According to HSE06 hybrid DFT, LaAuSb2 (space group P4/nmm) has a near-Fermi-level density of states (DOS, window half-width ≈ 0.2 eV) of 0.194 states/eV per atom.

At the HSE06 hybrid DFT level, Co2TiSi2 (space group I4/mmm) (on the lattice of Co2HfSi2) shows a near-Fermi-level density of states (DOS, window half-width ≈ 0.2 eV) of 0.365 states/eV per atom.

According to r2SCAN+rVV10, MoNi$_6$Al (space group #123) has a near-Fermi-level density of states (DOS, window half-width ≈ 0.2 eV) of 0.748 states/eV per atom.

At the BLYP level, Ti$_4$MoIr$_3$ (space group #139) shows a near-Fermi-level density of states (DOS, window half-width ≈ 0.2 eV) of 0.604 states/eV per atom.

At the WC level, hexagonal tungsten carbide (space group #187) shows a near-Fermi-level density of states (DOS, window half-width ≈ 0.2 eV) of 0.149 states/eV per atom.

At the rev-vdW-DF2 level, antiperovskite Lu$_3$AlC (space group #221) shows a near-Fermi-level density of states (DOS, window half-width ≈ 0.2 eV) of 0.183 states/eV per atom.

At the DFT (PBEsol) level, TiPdGe (space group #189) (+3.6% isotropic strain within the (0001) plane) shows a near-Fermi-level density of states (DOS, window half-width ≈ 0.2 eV) of 0.439 states/eV per atom, a strain energy per atom of 17.61 meV/atom and a ⟨σ$_∥$⟩ (tension positive) of 4.685 GPa.

According to N12, Nb$_5$In (space group #123) has a near-Fermi-level density of states (DOS, window half-width ≈ 0.2 eV) of 0.805 states/eV per atom.

At the DFT (PBEsol) level, ordered WSi$_{0.75}$Ge$_{0.25}$ (space group #12) (remark: doubtful: it relaxed to a cell whose proportions differ from the given one's by over 8%) shows a near-Fermi-level density of states (DOS, window half-width ≈ 0.2 eV) of 0.565 states/eV per atom, a G$_H$ of 88.12 GPa, a Hill-averaged Young's modulus of 233.3 GPa, a ν (Hill average) of 0.324, a v$_L$ (polycrystal) of 5.191 km s⁻¹ and a S-wave velocity of the polycrystalline material of 2.649 km s⁻¹.

According to LDA (VWN), Ga$_2$SeTe$_2$ (space group #166) has a near-Fermi-level density of states (DOS, window half-width ≈ 0.2 eV) of 0.417 states/eV per atom.

At the PBEsol+SOC level, Y3Pd2Al (space group P4/mmm) shows a near-Fermi-level density of states (DOS, window half-width ≈ 0.2 eV) of 0.627 states/eV per atom.

At the SCAN level, beta-Sn (space group I41/amd) shows a near-Fermi-level density of states (DOS, window half-width ≈ 0.2 eV) of 0.452 states/eV per atom and an average band velocity magnitude at E$_F$ of 13.33 10⁵ m/s.

According to rSCAN, In2CO (space group P-4m2) has a near-Fermi-level density of states (DOS, window half-width ≈ 0.2 eV) of 0.078 states/eV per atom.

According to DFT (PBEsol), tetranickel nitride (Ni$_4$N) (space group #221) has a near-Fermi-level density of states (DOS, window half-width ≈ 0.2 eV) of 1.641 states/eV per atom, a spin polarisation in the vicinity of the Fermi level of -44.43 % and a maximum spin magnetic moment on a single atom of 0.652 μB.

According to r2SCAN meta-GGA, MgRh3In2 (space group P-3m1) has a near-Fermi-level density of states (DOS, window half-width ≈ 0.2 eV) of 0.244 states/eV per atom, an intraband plasma frequency ω$_p$ (isotropic average) of 4.315 eV, a Drude ħω_p (ab-plane component) of 4.746 eV, an intraband plasma energy for polarisation parallel to the c axis of 3.287 eV, a (ρλ)_avg over directions of 21.06 10⁻¹⁶ Ω m² and a basal-plane ρλ of 18.34 10⁻¹⁶ Ω m².

According to SCAN, VW (space group P21/m) has a near-Fermi-level density of states (DOS, window half-width ≈ 0.2 eV) of 0.852 states/eV per atom, an average band velocity magnitude at E$_F$ of 4.502 10⁵ m/s and a relative energy E$_{rel}$ (reference: Cmmm structure) of -0.90 meV/atom.

According to HSEsol, dititanium carbide (Ti$_2$C) (space group #164) has a near-Fermi-level density of states (DOS, window half-width ≈ 0.2 eV) of 0.403 states/eV per atom.

According to r2SCAN meta-GGA, VPd$_2$Al (space group #225) (in the unit cell of VNi$_2$Al) has a near-Fermi-level density of states (DOS, window half-width ≈ 0.2 eV) of 0.716 states/eV per atom, an average band velocity magnitude at E$_F$ of 3.591 10⁵ m/s, a spin polarisation in the vicinity of the Fermi level of 39.80 % and a maximum spin magnetic moment on a single atom of 1.728 μB.

At the LDA (VWN) level, GeSe2 (space group P63mc) shows a near-Fermi-level density of states (DOS, window half-width ≈ 0.2 eV) of 0.349 states/eV per atom.

According to r2SCAN meta-GGA, W$_6$ZnSi (space group #200) has a near-Fermi-level density of states (DOS, window half-width ≈ 0.2 eV) of 0.357 states/eV per atom.

At the DFT (PBEsol) level, ordered AlZr$_{0.5}$Ti$_{0.5}$ (space group #99) shows a near-Fermi-level density of states (DOS, window half-width ≈ 0.2 eV) of 0.846 states/eV per atom, an average band velocity magnitude at E$_F$ of 3.063 10⁵ m/s, a G$_H$ of 36.97 GPa, a Hill-averaged Young's modulus of 99.31 GPa, an elastic constant C$_{11}$ of 168.8 GPa and an elastic constant C$_{12}$ of 58.10 GPa.

According to rVV10, CaY4 (space group I4/m) has a near-Fermi-level density of states (DOS, window half-width ≈ 0.2 eV) of 1.843 states/eV per atom.

At the r2SCAN meta-GGA level, BaMgAg2Al (space group Imm2) (remark: doubtful: it relaxed to a cell whose proportions differ from the given one's by over 8%) shows a near-Fermi-level density of states (DOS, window half-width ≈ 0.2 eV) of 0.551 states/eV per atom.

According to revTPSS, ditantalum nitride (Ta$_2$N) (space group #194) (in the unit cell of Mo$_2$N) has a near-Fermi-level density of states (DOS, window half-width ≈ 0.2 eV) of 0.430 states/eV per atom.